Calculated properties

When an ordered monolayer of the carboxylic acid C7H6O2 (R-COOH → RCOO* + ½ H2, R = phenyl) on bare Cu(100) (4.51 molecules per nm², 2 per cell) is calculated with r2SCAN+rVV10 on rev-vdW-DF2 geometries (remark: not checked against measurements), the reaction energy per molecule relative to the uncoated surface and gas-phase molecules (negative = favorable) is -1.56 eV and the work function of the unfunctionalized surface is 4.65 eV.
We ran HSE06-D3(BJ)//r2SCAN+rVV10 on the etch step (*N)2SnF2 + HCl(g) → (*N)SnClF2 + *NH (HCl breaking the Sn-N back bond; once the site has reacted with 1 HF; Sn in place of the reacting Si atom; the site also has a dative bond to *NH2) on β-Si3N4(0001) slab capped with 6.0 NH2/nm² and 6.0 NH/nm² (1.50 nm² slab model) (remark: r2SCAN+rVV10 missed its lab check on barriers; a higher saddle may lie on the way; a lower adsorbed state, with the proton already passed, may exist; a proton is already shared or passed in the adsorbed state) and found that its E_act (adsorbed reactants → TS) is 2.97 eV.
When Ti_3/O-TiN(111) (full O layer on the next N sites) (most stable cluster geometry obtained, surface reaction not included) is calculated with PBEsol (remark: the same calculation in r2SCAN+rVV10 missed its lab check; its magnetic state differs between methods; an idealized termination), the −E_form per atom of the adsorbed cluster, relative to isolated adatoms (positive = stable) is -0.65 eV, the energy to remove one atom from the cluster as an isolated adatom is -0.90 eV, the excess energy per atom relative to the bulk metal is 0.14 eV and the energy released per atom on forming the adsorbed cluster from free gas-phase atoms (positive if exothermic) is 5.68 eV.
We ran PBE0-D3(BJ)/SMD//B3LYP-D4 on the aqueous cleavage of the Si-O bond of Si(CH(CH3)2)(OH)2-OSiH3 (a cluster model of a low-k film or a silane's monolayer) by OH⁻ (associative attack at 1 molar etchant, with 3 more water molecules included explicitly) (remark: this method missed its lab check; the change with temperature is unreliable) and found that its decadic logarithm of the Eyring–Polanyi rate per bond in s⁻¹ at 80 °C with etchant at 1 mol dm⁻³ is 3.2.
When an Al-on-Ni antisite defect (Al_Ni) in trigonal Ni2Al3 in P-3m1 is calculated with PBEsol + dilute-defect thermodynamics with r2SCAN vibrations (remark: not checked against measurements), the log10 of the equilibrium defect site fraction (per lattice site) at 400 °C, on-stoichiometry is -4.3, the log10 of the equilibrium defect site fraction (per lattice site) at 400 °C, 0.2 at.% Al excess is -2.7 and the log10 of the equilibrium defect site fraction (per lattice site) at 400 °C, 0.2 at.% Ni excess is -6.7.
We ran r2SCAN with a full core hole on an O atom (of a hydroxyl; neighbours In at 2.22 Å (which has 5 O), In at 2.25 Å (6 O), In at 2.30 Å (5 O); H at 0.969 Å; 0.97 Å from the defect) at interstitial H (charge +1; as a hydroxyl; nearest metals In at 2.6 Å, In at 2.7 Å, In at 2.7 Å, Zn at 2.7 Å and Zn at 3.6 Å) in amorphous InGaZnO4 of low density (5.24 g/cm³) (1 eV broadening, energy scale calibrated to ZnO's measured peak) (remark: not checked against measurements; a learned potential made the glass) and found that its O K-edge absorption cross section at the 1st of 2 peaks is 1.68 Mb and its peak absorption cross section at the oxygen K edge (2nd peak out of 2) is 0.83 Mb.
We ran PBE0-D3(BJ) on the gas-phase reaction Al(C2H5)2(CH3O) → Al(C2H5)2 + CH3O (remark: not checked against measurements) and found that its molar enthalpy of reaction at 298 K is 453.7 kJ mol⁻¹ and its molar reaction entropy at 298 K, 1 bar is 166 J/(mol K).
We ran PBEsol (partly with r2SCAN force constants) + T-matrix and Boltzmann transport on a substitutional Cl atom (Cl_C) in diamond (C) (q = +1, no scattering by free electrons or holes) (remark: the same calculation in r2SCAN missed its lab check on dopants that give free carriers; from a small supercell, whose images affect the defect strongly; the force constants are rough) and found that its defect concentration nd that lowers κL by 10% at 300 K is 9.5e+17 cm⁻³ and its defect concentration nd that lowers κL by 50% at 300 K is 1.4e+19 cm⁻³.
We ran optB88-vdW//rev-vdW-DF2 on the (110) surface plane of orthorhombic HfSi in Pnma (outer planes as cut: Si/Hf/Hf/Si at depths of 0.0/0.4/0.9/1.4 Å, axes: 6.9 × 3.8 × 5.2 Å) (remark: not checked against measurements) and found that its vacuum work function is 4.23 eV.
When ZnMe2 adsorbed on fluorinated monoclinic HfO2(-111), with 18.3 F per nm² (molecular adsorption, coverage 0.76 nm⁻²) is calculated with RPBE-D3//r2SCAN+rVV10 (remark: not checked against measurements; the surface is metastable, as it has a lower form), the ΔE_ads (negative means binding) is -0.39 eV.
We ran r2SCAN on P_Al substitutional defect at the coincidence-site interface of Al3Sc(111) and TiN(111), the latter N-terminated (one solute per 0.87 nm² of interface, lattice-matched at 1:4 surface cells with a 0° twist, mismatch strain of -3.4% and -3.4% taken up by TiN) (remark: not checked against measurements; an idealized interface, with no sites tried inside the TiN) and found that its ΔE_seg for the lowest-energy segregation site, bulk Al3Sc substitutional reference (negative = attractive) is -0.34 eV.
We ran RPBE//rev-vdW-DF2 on Si adlayer on the Pt(111) surface (lateral cell area: 1.29 nm²) (remark: the surface itself rearranges) and found that its mean formation energy per adsorbate at 11.7 per nm², against SiH4(g) and H2(g) is -0.68 eV and its mean formation energy per adsorbate at 14.8 per nm², against SiH4(g) and H2(g) is -0.52 eV.
When the reaction O-[C3H9Si]* + MoO2Cl2 → O-MoO2Cl* + [C3H9Si]Cl at a full inhibitor layer of hexamethyldisilazane (bound by SiMe3(NHSiMe3) + H* → SiC3H9* + SiC3H11N; 2.8 per nm²), less one molecule per cell, on amorphous SiO2 film surface with an areal OH density of 4.1/nm² (lateral cell area 1.45 nm², under 10 Pa of gas) is calculated with transition-state theory on ωB97M-V//r2SCAN+rVV10 (remark: not checked against measurements; one patch of a glass that a learned potential made; the slab has a lower form; with estimated vibrations), the log10 of the net rate per site in s⁻¹ at 250 °C, ignoring competing reactions is -8.4, the log10 of the net rate per site in s⁻¹ at 400 °C, ignoring competing reactions is -6.6 and the log10 of the net rate per site in s⁻¹ at 550 °C, ignoring competing reactions is -5.4.
We ran HSE06 on an added N atom (bonded to 3 C at 1.55 to 1.59 Å; 3.2 Å into the 4H-SiC from the interface at the Si face (0001) of 4H-SiC) at a C vacancy with 3 N in place of 3 Si beside it (charge +3; 3.7 Å into the 4H-SiC from the interface at the Si face (0001) of 4H-SiC) in a stack of SiO2 on 4H-SiC(0001) and (000-1) (remark: one small model of the interface; includes a wider rearrangement of the stack; atoms move off their sites) and found that its q_N (IAO, ground state) is -0.24 e.
When a surface Si atom (bonded to H and 2 Si, and to In of the adsorbate; 0.1 Å above the adsorbate-free surface's top heavy atom) beside reacted InCl3 (inserted into a surface Si-Si bond) on hydrogen-passivated Si(100)-2×1 surface with a single H on every dimer atom (adsorption density 0.85 nm⁻²) is calculated with PBEsol ΔSCF on r2SCAN+rVV10 geometries (remark: its lab check passed, but had no case like this; other products may be lower), the Si 2p3/2 XPS peak position on a binding-energy scale zeroed at the adsorbate-free surface's vacuum level and calibrated with one measured line is 104.14 eV and the ΔEB(Si 2p3/2) relative to the substrate line is 0.15 eV.
We ran rev-vdW-DF2 on CH3N(CH3)CH2C(CH3)O adsorbed on Ni(111) (remark: this method missed its lab check on binding energies) and found that its free energy of adsorption with harmonic vibrational contributions at 200 °C and 10 Pa is -0.02 eV, its free energy of adsorption with harmonic vibrational contributions at 300 °C and 10 Pa is 0.30 eV and its free energy of adsorption with harmonic vibrational contributions at 400 °C and 10 Pa is 0.62 eV.
When the gas-phase abstraction reaction of SiCl4 with CH3 to give SiCl3 and CH3Cl is calculated with ωB97X-D3(BJ), the S(TS) − S(separated reactants) at 298 K and 1 bar on the doublet spin surface is -106.9 J/(mol K) and the ZPVE term in the enthalpy barrier for the doublet channel with respect to infinitely separated reactants is 12.4 kJ mol⁻¹.
We ran PBE0-D3(BJ)//ωB97X-D3(BJ) on OH⁻ formation from WCl3(OH) by gas-phase DEA with loss of neutral WCl3 (remark: not checked against measurements) and found that its thermochemical threshold Eth(0 K) is 2.51 eV.
We ran r2SCAN+rVV10 on a 2-atom Al cluster on 4H-SiC(0001), with one H on each top Si atom (lowest heaped or upright form) and found that its shortest Al-Al bond length in the cluster is 2.49 angstrom, its shortest adsorbate–H(surface) distance is 2.70 angstrom, its Q_Bader of the cluster is 0.04 e, its cluster net spin magnetic moment from Hirshfeld analysis is 1.8 μ_B and its cluster–support adhesion energy, E_adh (gas-phase cluster fixed in the adsorbed geometry as reference, positive for binding) is 0.21 eV.
We ran PBE0-D4//rev-vdW-DF2 on gaseous CuC10H17N2 in the saturated vapor over solid Cu2(C10H17N2)2 (C10H17N2 has SMILES CC1(C)CC2CC(C)(C)[N-]C2=N1) (crystal type: molecular, space group: Pbca, formula units per cell: 4) (remark: the same calculation in rev-vdW-DF2 missed its lab check on differences between like compounds; melting and decomposition are ignored; this method overstates metal-organics' vapor pressures, on average over tenfold) and found that its yi at T_sat(1 Torr) is 6.7e-23.
When Ru(10-15) with adsorbed cyclo-CCCCHCHCH is calculated with RPBE//rev-vdW-DF2 (remark: the same calculation in rev-vdW-DF2 missed its lab check), the E_form using CH4 gas and H2 gas as references is 7.96 eV.
When the surface reaction cyclo[CH(O)CHCHCHCHCH](ads) → cyclo[CCHCH(O)CHCHCH](ads) + H(ads) on Ir(211) is calculated with r2SCAN+rVV10//rev-vdW-DF2 (remark: the same calculation in rev-vdW-DF2 missed its lab check), the activation energy from the adsorbed reactant is 0.83 eV.
We ran r2SCAN+rVV10 on monoclinic (P21/c) HfO2 with W on 12.5% of the cation sites and compensating vacancies on 6.25% of the cation sites (stress-free, one quasi-random Hf26W4O64 cell) and found that its mean net Bader charge of W is 3.09 e, its mean net Bader charge of Hf is 2.72 e and its mean net Bader charge of O is -1.30 e.
We ran rev-vdW-DF2 on r2SCAN+rVV10 geometries on one H2 molecule in Si4O5N2 with an amorphous structure (at the bottleneck of one simulation cell, within a ring of 6 Si, 1 N and 5 O, centered 2.11 Å from the nearest atom of the unperturbed glass, shortest contact H···O 2.17 Å) (remark: not checked against measurements; a learned potential made the glass) and found that its activation energy for permeation, from the gas phase to the top of the easiest path through the glass is 0.61 eV and its overall diffusion barrier along the optimal minimum-energy path (MEP) through the glass, referenced to the lowest-energy site is 0.76 eV.
When the gas-phase reaction BCl2(OiPr) → BCl2(OH) + propene is calculated with CCSD(T)//PBE0-D3(BJ) (remark: not checked against measurements), the one-step enthalpic barrier at 298 K is 237.0 kJ mol⁻¹.
When hydroxyl-terminated anatase-phase TiO2(001) carrying 4.7 singly coordinated OH groups per nm², after 3.1 OH groups per nm² were each replaced by one F (A = 1.28 nm² per surface cell) is calculated with r2SCAN+rVV10 (remark: a rebuilt layer, which a real surface needn't reach), the mean Bader charge of added F bonded to 1 Ti is -0.63 e and the mean F-Ti bond distance for added F coordinated to 1 Ti is 1.774 angstrom.
We ran r2SCAN+rVV10 on pseudomorphic Ir on Ti(0001) (2 monolayers) (remark: the slab's magnetism may be an artefact) and found that its work function is 5.57 eV, its shortest bond from the contact layer to a substrate Ti atom is 2.64 angstrom, its abs(μ_spin) per atom (Hirshfeld, top layer) is 0.50 μ_B and its surface-layer d-band centre with respect to the Fermi level is -1.88 eV.
When Si-terminated C54 TiSi2(010) with one adsorbed F atom per cell (cut with its top layer 0.72 Å above the next (Ti) layer, 163 Å² surface cell, with a the shortest axis and c the longest) is calculated with r2SCAN (remark: the bare face reconstructs in this cell), the mean Ti-F nearest-neighbour distance for bonds between added atoms and the substrate is 1.79 angstrom.
When the etch step (*Ge)(*GeH)(*Si)SiH + HF(g) → (*GeH)(*Si)SiHF + *GeH (HF breaking the Si-Ge back bond) on Si0.5Ge0.5(100)-(2×1), with one H on each dimer atom (at the Si that starts bonded to H at 1.49, Si at 2.36, Ge at 2.40 and Ge at 2.45 Å, whose 2.40 Å bond breaks, 1.22 nm² cell) is calculated with transition-state theory on RPBE//r2SCAN+rVV10 (remark: r2SCAN+rVV10 missed its lab check on barriers; one random arrangement of the alloy), the decadic logarithm of the barrier-crossing frequency per vacant site in s⁻¹ from the gas at 1 Torr and 25 °C is -22.0, the decadic logarithm of the barrier-crossing frequency per vacant site in s⁻¹ from the gas at 1 Torr and 250 °C is -11.2 and the decadic logarithm of the barrier-crossing frequency per vacant site in s⁻¹ from the gas at 1 Torr and 600 °C is -5.3.
We ran r2SCAN on an In atom (bonded to 5 O and 1 H; to 6 O without the defect; 1.98 Å from the defect) at an O vacancy holding two H (charge 0; as two H on metals; the missing O was bonded to 1 In and 2 Ga; nearest metals Ga at 1.8 Å, In at 2.2 Å, Ga at 2.5 Å, Ga at 2.9 Å and Ga at 3.5 Å) in amorphous InGaO_x (In/Ga = 3/1) (remark: such values missed their lab check, which had only other elements; a learned potential made the glass) and found that its ¹¹⁵In NQCC (C_Q) is 114 MHz and its EFG asymmetry parameter η is 0.39.
When the gas-phase reaction AlCl2(iPr-amd) → AlCl2 + iPr-amd (iPr-amd: N,N'-diisopropylacetamidinato) is calculated with PBE0-D3(BJ) (remark: not checked against measurements), the BDE_298 is 512.6 kJ mol⁻¹ and the ΔS of reaction at T = 298 K and p = 1 bar is 201 J/(mol K).
We ran r2SCAN+rVV10 on perovskite CaTiO3 with 1 V_Ca + 1 V_O per 8 f.u. (minimum-energy configuration among those examined, at zero applied stress) (remark: not checked against measurements) and found that its energy relative to 0.875 perovskite CaTiO3 + 0.125 rutile TiO2 is 317.6 meV per formula unit.